First-principles data

Task: estimate the r2SCAN+rVV10 result for single Pd atom on freestanding graphene with an alternating N/O-substituted divacancy of 4 rim atoms (activated state for permeation through the membrane) (remark: the spin state depends on the k-mesh).
Answer: Hirshfeld spin moment of Pd 0.73 Bohr magnetons and N↑ − N↓ 1 Bohr magnetons

Task: estimate the r2SCAN meta-GGA result for an In atom (bonded to 6 O; 3.10 Å from the defect) at interstitial H (charge +1; as a hydroxyl; nearest metals In at 2.5 Å, In at 2.6 Å, In at 2.8 Å, Ga at 3.1 Å and In at 3.1 Å) in amorphous mixed oxide of indium, gallium and zinc in the atomic proportions 4:1:1 (remark: not checked against measurements; a learned potential made the glass; without the cell's charged background, about 0.2 eV higher per unit of positive charge; with the core hole its sign may differ).
Answer: initial-state In 1s core-level binding energy shift relative to the In average in the defect-free film 0.19 eV and ΔE_B(In 1s, initial state) with respect to the same site in the defect-free cell 0.05 eV

Task: estimate the ωB97M-V/C-PCM//B3LYP-D4 result for the aqueous cleavage of the Sn-O bond of Sn(CH3)(OH)2-OSn(OH)2CH3 (a cluster model of a tin-oxo resist) by OH⁻ (microsolvated by 3 additional H2O, c(etchant) = 1 mol/L, bond hydrolysis) (remark: this method missed its lab check; rough, as its top isn't a saddle; the metal has fewer neighbors than in many solids, so may react far more easily than its film; the metal may hold too few waters; ωB97M-V's barriers on metals are below measured ones; forms with a further bridge, which can be much lower, were left out).
Answer: Gibbs free energy barrier at 25 °C (largest rise from the reactants or any preceding minimum) 39.2 kJ/mol and per-bond log10 TST rate (rate in s⁻¹) for 1 M etchant at T = 25 °C 5.9

Q: What does ωB97M-V//ωB97X-D3(BJ) give for the gas-phase dissociation C2F5CH=CH2⁻ (much stretched) → CF3CF2CHCH⁻ + H (parent molecule: 3,3,4,4,4-pentafluoro-1-butene) (remark: not checked against measurements; the ion is at best metastable; a dipole-bound anion wouldn't show in this basis)?
A: The dissociation energy at 0 K is 2.79 eV.

Task: estimate the HSE06 ΔSCF on r2SCAN+rVV10 geometries result for a surface Ti atom (bonded to 5 O; 1.4 Å below the surface's top heavy atom; one of 6 alike) of TiO2(110) (rutile, clean surface) (remark: its calibration, in a metal, may not carry over; less sure, as electrons probably drifted into a level that the hole pulls down; less sure for a transition metal in a compound).
Answer: vacuum-referenced Ti 2p3/2 core-level binding energy calibrated against one experimental peak 464.11 eV

Q: What does LAK on r2SCAN geometries give for an In atom (bonded to 5 O; 3.78 Å from the defect) at an O vacancy holding two H (charge 0; as two H on metals; the missing O was bonded to 2 In and 2 Zn; nearest metals Zn at 1.9 Å, In at 2.2 Å, Zn at 2.5 Å, In at 2.5 Å and Zn at 3.0 Å) in amorphous In-Ga-Zn oxide (In:Ga:Zn = 3:1:1) (remark: such values missed their lab check, which had only other elements; a learned potential made the glass)?
A: The indium-115 quadrupolar coupling C_Q is 288 MHz.

Q: What does rev-vdW-DF2 give for the reaction N2H4* → 2 NH2* on Ir(111) precovered with 1.9 (MeCp) per nm² (supercell area of 1.61 nm²) (remark: this method missed its lab check on clean surfaces' barriers; any barrier to entering the layer is left out)?
A: The E_a,app (from the gas-phase reactant) is -0.94 eV.

Task: estimate the HISS result for a Si dangling bond (backed by three Si, a centre of the Pb family) near the interface of SiO2 on (111) silicon (0.8 Å from interface 2 on the Si side) (remark: one site in one model; shallow levels aren't counted).
Answer: charge state of lowest formation energy with E_F at the silicon valence band edge 1 e and stable charge q with the Fermi energy at the bottom of the Si conduction band -1 e

Q: What does r2SCAN meta-GGA give for P on Si's site next to interstitial H in β-Si3N4 [P63/m] (net spin 1 μB at charge +1 and 0 μB at charge 0) (remark: it has rearranged away from the named sites; one charge is never the lowest (negative U); from an extrapolated curve; such values missed their lab check)?
A: The E(q = +1, R_eq of q = 0) − E(q = +1, R_eq of q = +1) is 1.02 eV and the mean number of phonons emitted (Huang–Rhys factor) on relaxing in charge state +1 from the charge 0 geometry is 17.

Q: What does HSE06 hybrid DFT give for N on Si's site next to Pt on Si's site in diamond cubic Si [Fd-3m] (charge 0, spin 1/2, about C1 symmetry, nucleus: Pt with 3 Si at 2.33 to 2.37 Å and 1 N at 2.48 Å, part of the defect and with the most spin) (remark: transition-metal guests' couplings missed their lab check; this charge is never the stable one; the orbital term is left out, and may be large)?
A: The axial component (A_∥ − A_iso)/2 of the ¹⁹⁵Pt hyperfine tensor is 280 MHz.

Task: estimate the rev-vdW-DF2 result for an ordered monolayer of the phosphonic acid C11H26NO3P (R-PO(OH)2 → RPO3H* + ½ H2, R = 11-aminoundecyl) on bare Cu(111) (4.55 molecules per nm², 1 per cell) (remark: this kind of calculation missed its lab check).
Answer: d_SAM (top uncoated-surface atom to top adsorbate atom, excl. H) 14.8 Å

Task: estimate the HSE06 on r2SCAN geometries result for a Ga atom (bonded to 4 O; 3.34 Å from the defect) at interstitial H (charge -1; as a hydroxyl; nearest metals In at 2.7 Å, In at 2.7 Å, Ga at 2.9 Å, In at 3.0 Å and In at 3.0 Å) in amorphous In-Ga mixed oxide with a molar In-to-Ga ratio of 1:1 (remark: such values missed their lab check; a learned potential made the glass; metals trap two of the electrons, and in HSE06 such forms are almost never as stable as charge +1).
Answer: nuclear quadrupole coupling constant C_Q of ⁷¹Ga -17.0 MHz